Calculated properties

Calculations on Sb on Si's site next to Zn on Si's site in diamond cubic Si [Fd-3m] (net spin 1 μB at charge 0 and 0 μB at charge -1) with HISS (remark: such values missed their lab check) yield a reorganization energy in charge state 0, from the optimized geometry of charge state -1 of 0.16 eV, a SHR in charge state 0, from the geometry of charge state -1 of 6.6, an effective phonon energy at charge 0, 0/-1 configuration coordinate of 24 meV, a reorganization energy in charge state -1, from the optimized geometry of charge state 0 of 0.20 eV, a SHR in charge state -1, from the geometry of charge state 0 of 6.9 and an effective phonon energy at charge -1, 0/-1 configuration coordinate of 29 meV. Calculations on a substitutional As impurity at the O site in monoclinic ZrO2 (4-fold Zr-coordinated O site, mean distance 2.21 Å, total magnetic moment 1 μB for q = +4 and 0 μB for q = +3) with HISS (remark: it has rearranged away from the named sites; one charge is never the lowest (negative U); such values missed their lab check) yield a reorganization energy in charge state +4, from the optimized geometry of charge state +3 of 0.93 eV, a SHR in charge state +4, from the geometry of charge state +3 of 21, an effective phonon energy at charge +4, +4/+3 configuration coordinate of 37 meV, a reorganization energy in charge state +3, from the optimized geometry of charge state +4 of 0.95 eV, a SHR in charge state +3, from the geometry of charge state +4 of 21 and an effective phonon energy at charge +3, +4/+3 configuration coordinate of 37 meV. With DD-r2SCAN, we obtain for a substitutional N impurity at the O site in ordered Hf0.5Zr0.5O2 [No. 7] (2Hf+1Zr-coordinated O site (mean 2.11 Å), net spin polarization 1 μB in the 0 charge state and 0 μB in the -1 charge state, -1 state taken in its metastable configuration) (remark: one charge is never the lowest (negative U); such values missed their lab check) a reorganization energy in charge state 0, from the optimized geometry of charge state -1 of 1.27 eV, a SHR in charge state 0, from the geometry of charge state -1 of 35, an effective phonon energy at charge 0, 0/-1 configuration coordinate of 32 meV, a reorganization energy in charge state -1, from the optimized geometry of charge state 0 of 1.26 eV, a SHR in charge state -1, from the geometry of charge state 0 of 33 and an effective phonon energy at charge -1, 0/-1 configuration coordinate of 33 meV. With DD-r2SCAN, we obtain for Be on Si's site next to Cl on C's site in 4H-SiC [P63mc] (on the hexagonal site of C and the quasi-cubic site of Si, net spin 0 μB at charge +1 and 1 μB at charge 0, in a metastable form at charge +1) (remark: such values missed their lab check) a reorganization energy in charge state +1, from the optimized geometry of charge state 0 of 0.78 eV, a SHR in charge state +1, from the geometry of charge state 0 of 14, an effective phonon energy at charge +1, +1/0 configuration coordinate of 52 meV, a reorganization energy in charge state 0, from the optimized geometry of charge state +1 of 0.56 eV, a SHR in charge state 0, from the geometry of charge state +1 of 10 and an effective phonon energy at charge 0, +1/0 configuration coordinate of 49 meV.